First-principles data

formula, symmetry, system, functional, remark, E_vac − EF [eV], lab value
tungsten mononitride(10-10), P63mc, thickness t = 5.0 Å, PBEsol, -, 5.01, WN (phase not stated): work function = 5 eV (capacitor top electrode material)
WRuO4(100), Cmmm, thickness t = 6.8 Å, PBE, -, 5.67, -
zirconium(IV) telluride, P-3m1, "isolated sheet, 3-layer slab", WC, -, 4.98, -
MnNiO2(110), P4/mmm, thickness t = 8.7 Å, PBE, not the ground state, 3.67, -
PtNi2(10-11), P-3m1, thickness t = 4.3 Å, PBE, -, 4.78, -
IrAl3(111), Pm-3m, thickness t = 6.7 Å, revPBE, -, 4.56, -
Hg2PBr, R3m, "sheet, 3 layers", PBE+D4, doubtful, 3.77, -
ZnAl2(10-10), P-3m1, thickness t = 12.1 Å, PBE+D3, -, 4.23, -
TiIrSi2, P21/m, "(010) surface, 6.0 Å film", PBEsol, -, 4.71, -
NiZnAl2(100), P21/m, thickness t = 12.4 Å, BLYP, -, 3.40, -
dititanium trioxide(0001), R-3c, thickness t = 4.6 Å, PBEsol+D3(BJ), -, 3.35, "Ti2O3 (R-3c): work function = 3.9 eV (single crystal, (10-12) face, UHV cleaved)"
TiWNi4, C2/m, "(100) surface, 7.8 Å film", WC, -, 4.35, -